DFT results

1. cubic Fe2CoGe [#216], temperature: 300 K: r2SCAN median mean free path (MFP) of heat-conducting phonons 15 nm, κ-weighted median phonon speed 2.7 km s⁻¹, thermal-conductivity-weighted median phonon lifetime 5.2 ps
2. perovskite LaInO3, temperature: 300 K: r2SCAN median mean free path (MFP) of heat-conducting phonons 39 nm, κ-weighted median phonon speed 2.6 km s⁻¹, thermal-conductivity-weighted median phonon lifetime 12 ps
3. rhombohedral CaBiO3 [#146], temperature: 300 K: r2SCAN median mean free path (MFP) of heat-conducting phonons 57 nm, κ-weighted median phonon speed 2.4 km s⁻¹, thermal-conductivity-weighted median phonon lifetime 19 ps
4. rhombohedral perovskite LaCuO3, temperature: 600 K: r2SCAN median mean free path (MFP) of heat-conducting phonons 0.98 nm, κ-weighted median phonon speed 2.7 km s⁻¹, thermal-conductivity-weighted median phonon lifetime 0.49 ps
5. orthorhombic La2GaSbO7 [#74], temperature: 600 K: r2SCAN median mean free path (MFP) of heat-conducting phonons 7.2 nm, κ-weighted median phonon speed 3.0 km s⁻¹, thermal-conductivity-weighted median phonon lifetime 2.0 ps
6. CoV3O8 [P1], at 300 K: r2SCAN+U median mean free path (MFP) of heat-conducting phonons 26 nm, κ-weighted median phonon speed 3.5 km s⁻¹, thermal-conductivity-weighted median phonon lifetime 6.0 ps
7. 51R-SiC [#160], temperature: 300 K: r2SCAN median mean free path (MFP) of heat-conducting phonons 740 nm, κ-weighted median phonon speed 6.9 km s⁻¹, thermal-conductivity-weighted median phonon lifetime 110 ps
8. WTeSe [C2/m], at 300 K: r2SCAN+rVV10 median mean free path (MFP) of heat-conducting phonons 57 nm, κ-weighted median phonon speed 2.2 km s⁻¹, thermal-conductivity-weighted median phonon lifetime 20 ps
9. monoclinic Ba2CaGa2As4 [#12], temperature: 300 K: r2SCAN+rVV10 median mean free path (MFP) of heat-conducting phonons 21 nm, κ-weighted median phonon speed 2.0 km s⁻¹, thermal-conductivity-weighted median phonon lifetime 10 ps
10. orthorhombic BaY2O4 [#62], temperature: 600 K: r2SCAN median mean free path (MFP) of heat-conducting phonons 14 nm, κ-weighted median phonon speed 2.8 km s⁻¹, thermal-conductivity-weighted median phonon lifetime 4.5 ps
11. γ-TaON, temperature: 600 K: r2SCAN median mean free path (MFP) of heat-conducting phonons 18 nm, κ-weighted median phonon speed 2.8 km s⁻¹, thermal-conductivity-weighted median phonon lifetime 5.2 ps
12. BaPdMoO6 [P312], at 300 K: r2SCAN median mean free path (MFP) of heat-conducting phonons 11 nm, κ-weighted median phonon speed 2.5 km s⁻¹, thermal-conductivity-weighted median phonon lifetime 4.5 ps
13. rock salt TaC, temperature: 300 K: r2SCAN median mean free path (MFP) of heat-conducting phonons 260 nm, κ-weighted median phonon speed 2.3 km s⁻¹, thermal-conductivity-weighted median phonon lifetime 100 ps
14. Cu11V6O26 [P-1], at 300 K: r2SCAN median mean free path (MFP) of heat-conducting phonons 21 nm, κ-weighted median phonon speed 2.7 km s⁻¹, thermal-conductivity-weighted median phonon lifetime 7.5 ps
15. cubic CoInCr4Se8 [#216], temperature: 300 K: r2SCAN median mean free path (MFP) of heat-conducting phonons 32 nm, κ-weighted median phonon speed 2.2 km s⁻¹, thermal-conductivity-weighted median phonon lifetime 11 ps
16. Lu2Se3 [Fddd], at 600 K: r2SCAN+rVV10 median mean free path (MFP) of heat-conducting phonons 31 nm, κ-weighted median phonon speed 1.8 km s⁻¹, thermal-conductivity-weighted median phonon lifetime 14 ps
17. LaAuOSe [Cmme], at 300 K: r2SCAN median mean free path (MFP) of heat-conducting phonons 7.8 nm, κ-weighted median phonon speed 1.7 km s⁻¹, thermal-conductivity-weighted median phonon lifetime 6.0 ps
18. trigonal BaZrTeO6 [#163], temperature: 600 K: r2SCAN median mean free path (MFP) of heat-conducting phonons 7.8 nm, κ-weighted median phonon speed 2.5 km s⁻¹, thermal-conductivity-weighted median phonon lifetime 3.6 ps
19. monoclinic PdS2 [#12], temperature: 300 K: r2SCAN+rVV10 median mean free path (MFP) of heat-conducting phonons 43 nm, κ-weighted median phonon speed 2.6 km s⁻¹, thermal-conductivity-weighted median phonon lifetime 13 ps
20. tetragonal RbGdTe4 [#125], temperature: 300 K: r2SCAN+rVV10 median mean free path (MFP) of heat-conducting phonons 19 nm, κ-weighted median phonon speed 1.7 km s⁻¹, thermal-conductivity-weighted median phonon lifetime 10 ps
21. KCuHfS3 [Cmcm], at 300 K: r2SCAN median mean free path (MFP) of heat-conducting phonons 16 nm, κ-weighted median phonon speed 2.3 km s⁻¹, thermal-conductivity-weighted median phonon lifetime 7.1 ps
22. cubic YAgGe [#216], temperature: 300 K: r2SCAN median mean free path (MFP) of heat-conducting phonons 88 nm, κ-weighted median phonon speed 2.3 km s⁻¹, thermal-conductivity-weighted median phonon lifetime 30 ps
23. orthorhombic MnSnO4 [#65], temperature: 300 K: r2SCAN+U median mean free path (MFP) of heat-conducting phonons 68 nm, κ-weighted median phonon speed 4.1 km s⁻¹, thermal-conductivity-weighted median phonon lifetime 16 ps
24. orthorhombic Fe3Al2Si4 [#63], temperature: 300 K: r2SCAN median mean free path (MFP) of heat-conducting phonons 24 nm, κ-weighted median phonon speed 4.3 km s⁻¹, thermal-conductivity-weighted median phonon lifetime 5.2 ps